{"compound": "Pd₉Ta₂Mg", "space_group": "#123", "system": "neutral N interstitial defect, 24-atom cell, from the pure elements", "method": "PBEsol", "E_f [eV]": 0.96}
{"compound": "B2 AlPd", "space_group": "#221", "system": "Cu substituting for Al, 1 in 16", "method": "AM05", "mean density of states in a window of roughly ±0.4 eV centred on EF [states/eV per atom]": 0.324}
{"compound": "stannite CdCu₂GeS₄", "method": "LDA", "heat of formation [eV/atom]": -0.51}
{"compound": "lithium niobate-type TiMgO₃", "lab value": "TiMgO3 (geikielite, R-3): band gap = 3.7 eV", "method": "PBE0", "calculated maximum bandgap in the neighbourhood of the Fermi energy [eV]": 5.900, "calculated highest occupied to lowest unoccupied eigenvalue gap [eV]": 5.900}
{"compound": "(100) InZn₂AuLa surface", "space_group": "#119", "system": "8.7 Å film", "method": "SevenNet-l3i5 (machine-learned potential)", "specific surface energy [J m⁻²]": 0.60}
{"compound": "(110) Pd₄RuTi₃ surface", "space_group": "#123", "system": "9.0 Å film", "method": "HSE06", "remark": "doubtful: it includes the strain energy of another functional's geometry", "specific surface energy [J m⁻²]": 1.88}
{"compound": "Nb₅Ta₃P₈", "space_group": "#1", "system": "neutral vacancy on the Ta sublattice (site 1 of 2), 32-atom cell, from the pure elements", "method": "r2SCAN+D3(BJ)-ATM+SOC", "remark": "doubtful: it includes the strain energy of another functional's geometry", "E_f [eV]": 4.78}
{"compound": "(001) Pu surface", "space_group": "#70", "system": "10.5 Å film", "method": "HSE06", "mean density of states in a window of roughly ±0.2 eV centred on EF [states/eV per atom]": 1.116}
{"compound": "CaSrS₂O₈", "space_group": "#164", "system": "Cl substituting for O (1-fold site), 1 in 24", "method": "PBEsol", "total spin moment per cell [μB]": 1, "largest local magnetic moment (spin contribution) [μB]": 0.278}
{"compound": "(112̄0) Ga₂Mo₃TiC₂ surface", "space_group": "#156", "system": "7.6 Å film", "method": "r2SCAN", "specific surface energy [J m⁻²]": 2.43}
{"compound": "Bi₂RuSc₃Y₃", "space_group": "#157", "method": "PBEsol", "mean density of states in a window of roughly ±0.4 eV centred on EF [states/eV per atom]": 0.946}
{"compound": "Ta₄Se₇S", "space_group": "#6", "method": "rev-vdW-DF2", "heat of formation [eV/atom]": -0.85}
{"compound": "(101̄0) AlCo₃Sc₂ surface", "space_group": "#194", "system": "13.0 Å film", "method": "HSE06", "calculated band gap [eV]": 0.00}
{"compound": "(001) BiScO₃ surface", "space_group": "#14", "system": "15.0 Å film", "method": "r2SCAN+rVV10", "specific surface energy [J m⁻²]": 0.69}
{"compound": "NiRh₄Sr₂Sb₃", "space_group": "#21", "system": "Pt substituting for Rh (site 2 of 3), 1 in 12", "method": "HSE06", "remark": "doubtful", "substitutional energy [eV]": 0.15}
{"compound": "AgScSrSSe₂", "space_group": "#63", "method": "PBEsol", "remark": "without LO-TO splitting", "highest-frequency Γ mode without LO–TO splitting [cm^-1]": 288}
{"compound": "Cu₂Ti", "space_group": "#227", "system": "Ta substituting for Ti, 1 in 8", "method": "PBEsol", "mean density of states in a window of roughly ±0.4 eV centred on EF [states/eV per atom]": 1.104, "spin polarization near the Fermi level [%]": 30.84, "largest local magnetic moment (spin contribution) [μB]": 1.221}
{"compound": "(100) NiCs₂Br₅ surface", "space_group": "#107", "system": "11.3 Å film", "method": "vdW-DF-C09", "net magnetization [Bohr magnetons per atom]": 0.12}
{"compound": "MgBeZnTe3", "space_group": "P3m1", "system": "(11-20) surface, 4.2 Å film", "method": "PBEsol", "specific surface energy [J m⁻²]": 0.27}
{"compound": "SC16 GaAs", "space_group": "Pa-3", "system": "Te substituting for Ga, 1 in 32", "method": "PBEsol", "calculated highest occupied to lowest unoccupied eigenvalue gap [eV]": 0.000}
{"compound": "Hf2VPt", "space_group": "P4/mmm", "system": "(110) surface, 4.6 Å film", "method": "PBEsol+DMFT", "largest screened d-shell local moment in the paramagnetic phase [μB]": 0.608, "largest instantaneous d-shell moment m_inst [μB]": 2.023, "quasi-particle mass in units of the bare band mass": 1.305}
{"compound": "GaRh₇", "space_group": "#225", "system": "Al substituting for Ga, 1 in 4", "method": "PET-OMAD-S (machine-learned potential)", "substitutional energy [eV]": -0.77}
{"compound": "Al₄In₃AsSb₆", "space_group": "#160", "system": "neutral vacancy on the In sublattice (next to 1 As and 3 Sb), 42-atom cell", "method": "r2SCAN+D3(BJ)", "remark": "doubtful: the moment doesn't fit the electron count, so bands are partly filled on this k-mesh", "total spin moment per cell [μB]": 0.723, "largest local magnetic moment (spin contribution) [μB]": 0.188}
{"compound": "SnAs", "space_group": "#160", "system": "2D sheet, 2 layers", "method": "LDA", "cleavage energy Ecl [J m⁻²]": 0.30}